rev-vdW-DF2 gives v_Se⁰ (site 1 of 5) in Ge2InSbSe5 (P3m1) (relative to the pure elements, supercell of 36 atoms) a formation energy of 1.6 eV.
r2SCAN+D4 predicts that v_Al⁰ (next to 3 Al and 8 Cu) in η2-AlCu (C2/m) (30-atom cell, Cu-rich growth conditions) (remark: doubtful: it includes the strain energy of another functional's geometry) has a formation energy of 1.5 eV.
DFT-PBE predicts that Hf_Al⁰ in Hf2AuAl3 (R-3m) (relative to the pure elements, supercell of 24 atoms) (remark: doubtful: it includes the strain energy of another functional's geometry) has a formation energy of 1.8 eV.
DFT-PBE gives a neutral In vacancy (8-fold site) in In5Bi (R-3m) (24-atom cell, Bi-rich) a formation energy of 0.4 eV.
PET-OMat-S (machine-learned potential) gives a neutral C vacancy (site 1 of 8) in SiC4 (R3m) (40-atom cell, Si-rich) a formation energy of 4.0 eV.
MACE-MPA-0+D3(BJ) (machine-learned potential) gives a neutral P vacancy in GaAlP2 (P-4m2) (32-atom cell, from the pure elements) a formation energy of 3.0 eV.
RPBE gives O_i⁰ in TaNbN2 (P-6m2) (relative to the pure elements, supercell of 36 atoms) (remark: doubtful: it includes the strain energy of another functional's geometry) a formation energy of 2.0 eV.
PET-OMat-S (machine-learned potential) gives Si_Co⁰ (6-fold site) in Zr4Co7Si6 (Im-3m) (relative to the pure elements, supercell of 34 atoms) a formation energy of 2.0 eV.
SevenNet-0+D3(BJ) (machine-learned potential) gives Te_Se⁰ in Ga2TeSe (P-6m2) (relative to the pure elements, supercell of 32 atoms) a formation energy of 0.4 eV.
PET-OMat-S (machine-learned potential) predicts that v_Mg⁰ in La4Mg3Zn (Im-3m) (relative to the pure elements, supercell of 32 atoms) has a formation energy of 1.0 eV.
SevenNet-0+D3(BJ) (machine-learned potential) predicts that Pb_Ti⁰ in tetragonal PbTiO3 (P4mm) (relative to the pure elements, supercell of 30 atoms) has a formation energy of 7.7 eV.
BLYP gives v_Ta⁰ in half-Heusler TaCoSb (relative to the pure elements, supercell of 24 atoms) (remark: doubtful: it includes the strain energy of another functional's geometry) a formation energy of -3.7 eV.
rev-vdW-DF2 predicts that a neutral Nb vacancy in MoNbTe4 (P-6m2) (24-atom cell, from the pure elements) has a formation energy of 2.5 eV.
r2SCAN+rVV10 predicts that a neutral Pb vacancy in PbSnSSe (Pmm2) (32-atom cell, from the pure elements) (remark: doubtful: it includes the strain energy of another functional's geometry) has a formation energy of 1.7 eV.
DFT (LDA) predicts that v_As⁰ (site 3 of 5) in Al6PAs5 (Cm) (relative to the pure elements, supercell of 24 atoms) has a formation energy of 3.7 eV.
MACE-MPA-0 (machine-learned potential) predicts that a neutral Mo vacancy (next to 6 Se) in WMo3S4Se4 (P3m1) (36-atom cell, from the pure elements) (remark: doubtful: it includes the strain energy of another functional's geometry) has a formation energy of 3.4 eV.
PET-MAD-S 1.6 (machine-learned potential) predicts that v_La⁰ in LaIrSi3 (I4mm) (relative to the pure elements, supercell of 25 atoms) has a formation energy of 4.4 eV.
DFT-PBE gives Va_W⁰ in WVN2 (P6_3/mmc) (relative to the pure elements, supercell of 32 atoms) a formation energy of 0.5 eV.
PET-OMat-S (machine-learned potential) gives v_Al⁰ (site 2 of 3) in InAl3O6 (R3) (relative to the pure elements, supercell of 40 atoms) a formation energy of 11.2 eV.
DFT-PBEsol gives v_N⁰ (site 1 of 3) in Al4N3P (P3m1) (relative to the pure elements, supercell of 32 atoms) a formation energy of 4.4 eV.
DFT-r2SCAN predicts that Te_i⁰ in MgCdTe2 (P-4m2) (relative to the pure elements, supercell of 32 atoms) has a formation energy of 1.7 eV.
PBE+D3 gives v_Cd⁰ (site 2 of 2) in MgCd2Zn3O6 (Cm) (relative to the pure elements, supercell of 36 atoms) (remark: doubtful: it includes the strain energy of another functional's geometry) a formation energy of 4.8 eV.
PET-OMAD-S (machine-learned potential) gives a neutral Si interstitial in GeSi7 (P3m1) (32-atom cell, Si-rich) a formation energy of 2.7 eV.
DFT-r2SCAN predicts that v_Ti⁰ (next to 1 C and 5 N) in Ti5CN4 (C2/m) (relative to the pure elements, supercell of 30 atoms) has a formation energy of 3.9 eV.